HISS + transition-state theory with r2SCAN prefactors gives interstitial H in a-InGaZnO4 cooled at a rate of 270 K ps⁻¹ (N = 168 atoms, sample 8) (remark: a learned potential made the glass; the activation energy is too high, to judge by measurements) a lg(D / cm² s⁻¹) at 100 °C, Fermi level at EC, with trapping at charge -1 of -15.5, a lg(D / cm² s⁻¹) at 200 °C, Fermi level at EC, with trapping at charge -1 of -12.7, a lg(D / cm² s⁻¹) at 300 °C, Fermi level at EC, with trapping at charge -1 of -10.9 and a lg(D / cm² s⁻¹) at 400 °C, Fermi level at EC, with trapping at charge -1 of -9.6.